Computed values

bare a-HfO2, ligand transfer O* + SF4 → O-SF3* + F*, which hands F to a top Hf atom (originally bonded to 5 O), lateral cell area of 1.19 nm² by r2SCAN+rVV10 (remark: one patch of a glass that a learned potential made) → ZPE correction to the reaction energy (separated reactants → product) 0.02 eV